Crystal; Space group; Theory; Result
ZnZr4Sc5; P4/mmm; r²SCAN; "interband ε2 (0.5 eV) 99; interband ε2 (0.75 eV) 56; interband ε2 (1 eV) 38; interband ε2 (1.25 eV) 28; interband ε2 (1.5 eV) 21; interband ε2 (2 eV) 17"
Al2Ca3Si2; Immm; r²SCAN; "interband ε2 (3 eV) 12; interband ε2 (5 eV) 5.8"
Ca2IrPtAl4; Amm2; r²SCAN; "interband ε2 (0.5 eV) 52; interband ε2 (0.75 eV) 37; interband ε2 (1 eV) 24; interband ε2 (1.25 eV) 21; interband ε2 (1.5 eV) 21; interband ε2 (2 eV) 8.2"
InAgLa6; I4/mmm; r²SCAN; "interband ε2 (3 eV) 8.5; interband ε2 (5 eV) 3.8"
Bi2AuCa; I4/mmm; r2SCAN+rVV10; "interband ε2 (3 eV) 10; interband ε2 (5 eV) 5.9"
In6Au3Ca2; P-62m; r²SCAN; "interband ε2 (0.5 eV) 65; interband ε2 (0.75 eV) 71; interband ε2 (1 eV) 57; interband ε2 (1.25 eV) 36; interband ε2 (1.5 eV) 23; interband ε2 (2 eV) 22"
MgAg8Ga6; R-3; r²SCAN; "interband ε2 (0.5 eV) 152; interband ε2 (0.75 eV) 90; interband ε2 (1 eV) 66; interband ε2 (1.25 eV) 44; interband ε2 (1.5 eV) 32; interband ε2 (2 eV) 18"
Ru5Sc3Si2; P4/mbm; r²SCAN; "interband ε2 (0.5 eV) 70; interband ε2 (0.75 eV) 29; interband ε2 (1 eV) 21; interband ε2 (1.25 eV) 25; interband ε2 (1.5 eV) 16; interband ε2 (2 eV) 13"
SnInPt2Sr; P4/nmm; r²SCAN; "interband ε2 (0.5 eV) 73; interband ε2 (0.75 eV) 53; interband ε2 (1 eV) 29; interband ε2 (1.25 eV) 19; interband ε2 (1.5 eV) 15; interband ε2 (2 eV) 9.7"
Y5PSe4; I4/mmm; r²SCAN; "interband ε2 (0.5 eV) 27; interband ε2 (0.75 eV) 10; interband ε2 (1 eV) 4.6; interband ε2 (1.25 eV) 8.8; interband ε2 (1.5 eV) 8.5; interband ε2 (2 eV) 3.2"
Ga5Cu4Ca2; Immm; r²SCAN; "interband ε2 (3 eV) 11; interband ε2 (5 eV) 7.1"
TiNi7; P-6m2; r²SCAN; "interband ε2 (3 eV) 20; interband ε2 (5 eV) 8.9"
Sr3YIn4; P4/mmm; r²SCAN; "interband ε2 (0.5 eV) 60; interband ε2 (0.75 eV) 27; interband ε2 (1 eV) 21; interband ε2 (1.25 eV) 17; interband ε2 (1.5 eV) 18; interband ε2 (2 eV) 16"
Sn4Au3Ba2Ge; P-4m2; r²SCAN; "interband ε2 (3 eV) 12; interband ε2 (5 eV) 5.7"
In5Sn2Bi4; P2/m; r2SCAN+rVV10; "interband ε2 (0.5 eV) 117; interband ε2 (0.75 eV) 93; interband ε2 (1 eV) 71; interband ε2 (1.25 eV) 53; interband ε2 (1.5 eV) 44; interband ε2 (2 eV) 27"
Cu2Ca3Ge2P4; P-3m1; r2SCAN+rVV10; "interband ε2 (3 eV) 16; interband ε2 (5 eV) 8.8"
AuPt2B; R-3m; r²SCAN; "interband ε2 (3 eV) 11; interband ε2 (5 eV) 11"
AlBa2; I4/mmm; r2SCAN+rVV10; "interband ε2 (3 eV) 5.7; interband ε2 (5 eV) 3.0"
CoCu3S4; I-42m; r²SCAN; "interband ε2 (3 eV) 3.2; interband ε2 (5 eV) 1.3"
AgCu4La; F-43m; r²SCAN; "interband ε2 (0.5 eV) 128; interband ε2 (0.75 eV) 42; interband ε2 (1 eV) 24; interband ε2 (1.25 eV) 12; interband ε2 (1.5 eV) 8.4; interband ε2 (2 eV) 21"
Zn7Ag2; Cmcm; r²SCAN; "interband ε2 (0.5 eV) 76; interband ε2 (0.75 eV) 74; interband ε2 (1 eV) 39; interband ε2 (1.25 eV) 20; interband ε2 (1.5 eV) 19; interband ε2 (2 eV) 33"
Ir12HfSc3; P4/mmm; r²SCAN; "interband ε2 (3 eV) 18; interband ε2 (5 eV) 13"
Ru2ScSi; P4/mmm; r²SCAN; "interband ε2 (0.5 eV) 32; interband ε2 (0.75 eV) 7.1; interband ε2 (1 eV) 3.5; interband ε2 (1.25 eV) 2.9; interband ε2 (1.5 eV) 9.8; interband ε2 (2 eV) 12"
YSbTe; P4/nmm; r2SCAN+rVV10; "interband ε2 (3 eV) 12; interband ε2 (5 eV) 13"